First-principles data

Formula	Symmetry	Case	Method	2nd to 5th shortest F–As interatomic distance [angstrom]	Bond-stretching force constant between fluorine and each of its 2nd to 5th closest arsenic atoms [eV/Å²]	6th shortest F–As interatomic distance [angstrom]	F–As stretching force constant for the 6th nearest As atom [eV/Å²]
zinc-blende AlAs	F-43m	interstitial F, charge -1	HSE	2.93	2.0	3.12	1.0